DFT results

K8At5Br3 in R-3m
functional: r2SCAN+rVV10 with HSE06 band edges
E$_{C}$ − E$_{F}$ at the n-type dopability limit: -0.61 eV

Cs$_{3}$Al$_{2}$Sb$_{3}$ in P2$_{1}$/m
functional: r2SCAN+rVV10 with HSE06 band edges
E$_{C}$ − E$_{F}$ at the n-type dopability limit: -0.32 eV

Ag$_{3}$BiO$_{3}$ in I4$_{1}$
functional: r2SCAN with HSE06 band edges
E$_{C}$ − E$_{F}$ at the n-type dopability limit: 1.41 eV

TiSn2O4 in P42/mbc
functional: r2SCAN with HSE06 band edges
remark: only lower bounds
E$_{C}$ − E$_{F}$ at the n-type dopability limit: 0.31 eV